First-principles data

1. cubic indium sesquioxide, zirconium substituting for indium adjacent to magnesium substituting for indium, charge +1, spin 1/2, on the In site with 6 O at a mean 2.18 Å and the In site with 6 O at a mean 2.19 Å, about C1 symmetry, nucleus: Mg with 6 O at 2.12 to 2.20 Å, part of the defect, 2.19 Å from the atom with the most spin: HSE06 hybrid DFT (remark: the isotropic part lacks core polarization) principal ²⁵Mg hyperfine value (smallest in size) 1.56 MHz, principal ²⁵Mg hyperfine value (middle in size) 2.23 MHz, principal ²⁵Mg hyperfine value (largest in size) 2.23 MHz
2. magnesia, hydrogen interstitial adjacent to gallium substituting for magnesium, charge +1, spin 1/2, about C4v symmetry, nucleus: Mg with 6 O at 2.04 to 2.20 Å and 1 H at 2.28 Å, 2.28 Å from the atom with the most spin, mean of 4 alike: HSE06 hybrid DFT (remark: this charge is never the stable one; the isotropic part lacks core polarization) principal ²⁵Mg hyperfine value (smallest in size) 0.22 MHz, principal ²⁵Mg hyperfine value (middle in size) 0.64 MHz, principal ²⁵Mg hyperfine value (largest in size) 0.72 MHz